With r²SCAN, we obtain for Sr2CoOsO6 (I4/m) an average C_abs/V of a small sphere in water (λ = 700–1350 nm) of 10.6 μm² per μm³ and an average C_abs/V of a small sphere in water (λ = 400–700 nm) of 10.4 μm² per μm³.